Within DFT (r2SCAN), an O-vacancy defect near the Hf0.5Zr0.5O2(100) (orthorhombic)/SiO2 (amorphous) interface (site bonded to 1 Hf and 1 Zr, 0.7 Å on the orthorhombic Hf0.5Zr0.5O2 side of interface 1) (remark: one site in one model; the same calculation in HSE06 missed its lab check) is found to have an E(+2/+1) − Ev, orthorhombic Hf0.5Zr0.5O2 of 3.58 eV and an E(+1/0) − Ev, orthorhombic Hf0.5Zr0.5O2 of 4.11 eV.